First-principles data

## monolayer GaSe stacked on monolayer GeH
r2SCAN+rVV10 results
binding energy: 8.19 meV/Å²
spacing: 2.769 Å
interface dipole: -0.018 eV

## Ag(111) bonded to FeB-structured ZrSi(210)
r2SCAN+rVV10 results
work of separation: 2.11 J/m²
work of adhesion (at most twice the metal's surface energy): 2.11 J/m²
contact angle: 45 degrees
spacing: 2.04 Å

## cubic LuPd(110) grown on monoclinic SrGa4O7(001)
r2SCAN+rVV10 results
shortest distance across: 2.12 Å

## cubic LuIr2(111)/hexagonal Sc2O2S(0001) Schottky contact
r2SCAN+rVV10 with HSE06 band edges results
remark: this method failed a lab check: a barrier's change between two metals on one substrate
electron barrier: 0.39 eV
hole barrier: 2.85 eV

## K(110) on ZrO2(101) (tetragonal zirconia structure)
r2SCAN+rVV10 with HSE06 band edges results
electron barrier: 0.36 eV

## cubic CdS(110) grown on tetragonal CdSiAs2(101)
r2SCAN+rVV10 results
work of separation: 0.71 J/m²
shortest distance across: 2.26 Å
interface dipole: 0.43 eV

## PtGa2/α-Ga2O3(0001) metal-semiconductor junction
r2SCAN with HSE06 band edges results
remark: this method failed its lab check
electron barrier: 1.26 eV
hole barrier: 3.37 eV

## TaAl3 on c-BN(110)
r²SCAN results
interface energy: 3.44 J/m²

## cubic CoSi2(110) grown on orthorhombic Ca3SiO(001)
r2SCAN+rVV10 results
remark: this method failed a lab check: work of separation
work of separation: 1.71 J/m²

## CaAu5/6H-SiC(0001) metal-semiconductor junction
r²SCAN results
interface energy: 1.52 J/m²

## cubic NiO(100)/cubic PbS(100) heterojunction
r2SCAN+rVV10 with HSE06 band edges results
valence offset (film less substrate): -0.93 eV

## cubic YNiSb(110)/cubic GaN(110) heterojunction
r2SCAN+rVV10 with HSE06 band edges results
valence offset (film less substrate): 2.00 eV
conduction offset (film less substrate): -0.61 eV